First-principles data

[PET-MAD-S 1.6 (machine-learned potential)] SrAg4CTe (space group R3m, No. 160): atomic volume = 20.9 Å^3/atom
[GGA-PBE] Co2Ag (space group P-3m1, No. 164): magnetic moment per atom = 1.12 Bohr magnetons per atom
[WC] Sr2PbNbO6 (space group P4/mmm): softest optical mode frequency at q = 0 (negative if unstable) = -201.4 cm-1
[GGA-PBEsol] PbZnTe2 (space group R3m, No. 160): heat of formation = -0.21 eV atom⁻¹
[GFN1-xTB (tight binding)] InAlP2 (space group F-43m): atomic volume = 23.8 Å^3/atom
[MACE-MPA-0 (machine-learned potential)] GaAlN2 (space group P3m1), -1% uniaxial strain along [1-100]: atomic volume = 11.1 Å^3/atom
[PW91] Bi2ScSbTe6, 2D form (remark: doubtful): valence band maximum below the vacuum level = 5.04 eV
[r²SCAN] AuInO2 (space group P3m1, No. 156): density of states within about 0.2 eV of the Fermi energy = 0.380 states/eV per atom, avg. Fermi velocity v_F = 2.786 10⁵ m/s
[PBE+D3+SOC] InGaPSb (space group Pmm2), +2.4% biaxial strain in the (100) plane: softest optical mode frequency at q = 0 (negative if unstable) = 57.79 cm-1
[PET-OMat-S (machine-learned potential)] ordered KTa0.5Nb0.5O3 (space group R3m, No. 160): atomic volume = 13.4 Å^3/atom
[GGA-PBEsol] Ni3Co4 (space group I4/mmm, No. 139): density of states within about 0.2 eV of the Fermi energy = 1.119 states/eV per atom, spin polarisation of the electronic states near the Fermi level = -72.65 %, largest on-site spin moment = 1.623 μB
[SCAN] osbornite (TiN): density of states within about 0.2 eV of the Fermi energy = 0.404 states/eV per atom, avg. Fermi velocity v_F = 7.397 10⁵ m/s
[MACE-MPA-0+D3(BJ) (machine-learned potential)] La2YCu3O6 (space group C2/m, No. 12) (remark: without LO-TO splitting): top zone-centre optical mode = 649 cm-1
[r2SCAN+D3(BJ)] ordered In0.5Ga0.5Se (space group P-6m2, No. 187), -1.6% (0001) biaxial strain: strain component in the direction normal to (0001) = 0.811 %
[PBEsol+D3] In3GaSe3S (space group P3m1): average electron effective mass = 0.07 m_0
[GFN1-xTB (tight binding)] TiO2-II (space group Pbcn, No. 60), +2% axial strain along [010] at fixed cross-section (remark: doubtful): average electron effective mass = 4.93 m_0; vs experiment: unstrained TiO2 (anatase, I41/amd): electron mass 1 m_e (smallest effective mass, slightly oxygen-deficient)